Simulation summary

At the DFT (PBEsol) level, CdZnTe2(110) surface (space group Pmc21, No. 26) (3.8 Å thick film) shows an EA of 3.4 eV.
According to PET-OMat-S+D3(BJ) (machine-learned potential), Zn4Sn3GeN8 (space group P1) has a volume per atom of 13 Å^3/atom.
At the BLYP level, NbPd(110) surface (space group P4/mmm, No. 123) (11.8 Å thick film) shows an electronic DOS in a window of about ±0.2 eV centered on the Fermi energy of 0.912 states/eV per atom.
At the DFT (PBEsol) level, indium substituting for germanium in Ti5Ge3 (space group P-31m, No. 162) (1 in every 18 substituted) shows an energy of substitution of 2.0 eV.
At the WC level, CoPt3Ni2(010) surface (space group Cmmm, No. 65) (11.4 Å thick film) shows an electronic DOS in a window of about ±0.2 eV centered on the Fermi energy of 1.304 states/eV per atom, an electron spin polarization in an energy window around EF of -57.33 % and a largest local magnetic moment (spin contribution) of 2.046 Bohr magnetons.
At the DFT-LDA level, the (110) surface of Sc3Co2Pd (space group P4/mmm) (4.4 Å film) shows a net spin moment of 0.0 μB/atom.
According to rMS-RPBEl, Pd5AuAl6(001) surface (space group P2/m, No. 10) (19.5 Å thick film) has a vacuum work function of 4.7 eV.
According to DFT-LDA, Cr2ZrS4(001) surface (space group C2/m, No. 12) (16.2 Å thick film) (remark: doubtful: it includes the strain energy of another functional's geometry) has a surface energy σ of 0.6 J/m2.
According to HISS, a slab cut parallel to the (100) plane of LaAg2Zn2 (≈8-Å-thick layer, indices in the ordered crystal's lattice basis) has a calculated bandgap energy of 0.0 eV.
According to DFT-LDA, barium substituting for potassium in K3Ir2O6 (space group R-3, No. 148) (1 in every 12 substituted) (remark: doubtful: it includes the strain energy of another functional's geometry) has an energy of substitution of -2.4 eV.
According to HISS, the (010) surface of In4GaP4As (space group Imm2) (8.2 Å film) has a VBM depth below vacuum of 5.8 eV.
At the DFT-LDA level, Br substituting for Te (site 3 of 3) in Zr5Te6 (space group P-3m1) (1 in 18) shows an electronic DOS in a window of about ±0.4 eV centered on the Fermi energy of 0.629 states/eV per atom.
According to r2SCAN+rVV10, MnPtCu2 (space group I4/mmm) has an electronic DOS in a window of about ±0.2 eV centered on the Fermi energy of 0.341 states/eV per atom, a mean carrier speed at the Fermi energy of 7.024 10⁵ m/s, an electron spin polarization in an energy window around EF of -20.62 % and a largest local magnetic moment (spin contribution) of 4.069 Bohr magnetons.
At the hybrid DFT (HSE06) level, Fe5Sn (space group C2/m) shows an electronic DOS in a window of about ±0.2 eV centered on the Fermi energy of 0.348 states/eV per atom, an electron spin polarization in an energy window around EF of -35.50 % and a largest local magnetic moment (spin contribution) of 3.049 Bohr magnetons.
According to DFT (PBEsol), NiPd5Fe2 (space group I4/mmm) has a crystallographic density Dx of 10.79 g/cm3, an average distance from each atom to its closest neighbor of 2.666 angstrom, a lattice constant a of 5.380 angstrom, a lattice parameter c of 7.471 angstrom, an average distance from Ni to its 12 nearest neighbors of 2.674 angstrom and an average distance from Pd to its 12 nearest neighbors of 2.674 angstrom.
According to DFT (PBEsol), a neutral copper monovacancy in TiRhCuAl (space group F-43m, No. 216) (relative to the pure elements, supercell of 32 atoms) has a formation enthalpy of 0.7 eV.